With r2SCAN, we obtain for GaTmAs in Cmcm (spin-restricted) a calculated density of 7.90 g cm⁻³ and a density of states at the Fermi level of 0.194 per eV per atom.

Calculations on Ge2Te3 in P-31m with rev-vdW-DF2 yield a calculated density of 5.94 g cm⁻³, an energy above the convex hull of competing phases of 52 meV per atom and a density of states at the Fermi level of 0.44 per eV per atom.

With PBEsol, we obtain for La₂Ba₃Ge₂Se₄ in R3̄m a calculated density of 5.79 g cm⁻³, an energy above the convex hull of competing phases of 20 meV per atom and a density of states at the Fermi level of 0.31 per eV per atom.

With r2SCAN, we obtain for Al₂TaHf₃C₂ in P3m1 a calculated density of 10.39 g cm⁻³, an energy above the convex hull of competing phases of 38 meV per atom, a crystal binding energy relative to isolated atoms of 6.91 eV atom⁻¹ and a density of states at the Fermi level of 0.31 per eV per atom.

Calculations on Ni₄VO₈PF₂ in P2₁/c with r2SCAN+U yield a calculated density of 4.51 g cm⁻³ and an energy above the convex hull of competing phases of 33 meV per atom.

With r2SCAN+U, we obtain for CrO(OH) (chromium oxyhydroxide) in Pmn2₁ a calculated density of 4.51 g cm⁻³ and an energy above the convex hull of competing phases of -12 meV per atom. As measured, CrO(OH) (bracewellite, Pnma) has a density of 4.286 g/cm³ (calculated from X-ray cell).

With r2SCAN, we obtain for ZrNb₂WO₂₀As₄ in P4 a calculated density of 5.05 g cm⁻³, an energy above the convex hull of competing phases of 46 meV per atom and a crystal binding energy relative to isolated atoms of 5.46 eV atom⁻¹.

With r2SCAN+rVV10, we obtain for GePo in P2₁3 a calculated density of 8.05 g cm⁻³, an energy above the convex hull of competing phases of 120 meV per atom and a crystal binding energy relative to isolated atoms of 3.14 eV atom⁻¹.

With vdW-DF3-opt2, we obtain for NbS₄ in P1̄ (spin-restricted) a calculated density of 3.51 g cm⁻³. Measurements on NbS4 (amorphous) find a density of 3.38 g/cm³ (mechanochemically prepared powder, gas pycnometry).

Calculations on V₆PtHgBa₁₀O₂₄ in P3m1 with r2SCAN+U yield a calculated density of 5.65 g cm⁻³ and an energy above the convex hull of competing phases of 69 meV per atom.

With r2SCAN, we obtain for Nb₅Ti₃Al₃Li₄O₂₅ in Cm a calculated density of 3.99 g cm⁻³, an energy above the convex hull of competing phases of 85 meV per atom and a crystal binding energy relative to isolated atoms of 6.30 eV atom⁻¹.

Calculations on K2SnP2 in Ibam with r2SCAN+rVV10 yield a calculated density of 2.79 g cm⁻³ and a crystal binding energy relative to isolated atoms of 2.96 eV atom⁻¹.

Calculations on ordered In₀.₂₅Ga₀.₇₅O₂H in Pm with r2SCAN yield a calculated density of 5.40 g cm⁻³, an energy above the convex hull of competing phases of 21 meV per atom and a crystal binding energy relative to isolated atoms of 4.33 eV atom⁻¹.

With PBEsol, we obtain for LiNaKAs in R3m a calculated density of 2.32 g cm⁻³ and an energy above the convex hull of competing phases of 56 meV per atom.

Calculations on MoCrO₃ in R3̄ with r2SCAN+U yield a calculated density of 6.02 g cm⁻³ and an energy above the convex hull of competing phases of 2 meV per atom.

With r2SCAN+rVV10, we obtain for orpiment (arsenic trisulfide) a calculated density of 3.44 g cm⁻³ and a crystal binding energy relative to isolated atoms of 3.24 eV atom⁻¹. In experiments on it, the density is 3.43 g/cm³ (orpiment, 298 K). In experiments on As2S3 (phase not stated), the cohesive energy is 3.32 eV per atom (heats of formation).